{"compound": "Ag7Ca2", "space_group": "Cmcm", "system": "(001)-oriented surface, thickness t = 14.3 Å", "method": "DFT (PBE)", "work function [eV]": 3.9}
{"compound": "CN2Nb2Ti", "space_group": "Imm2", "system": "(010)-oriented surface, thickness t = 8.7 Å", "method": "DFT (PBEsol)", "work function [eV]": 3.1}
{"compound": "B2CoNi", "space_group": "C2/m", "system": "(100)-oriented surface, thickness t = 7.2 Å", "method": "DFT (PBEsol)", "work function [eV]": 5.2}
{"compound": "tantalum disilicide", "space_group": "I4/mmm", "system": "(001)-oriented surface, thickness t = 16.3 Å", "observed": "TaSi2 (P6222): work function 4.71 eV (298 K)", "method": "DFT (PBEsol)", "work function [eV]": 4.2}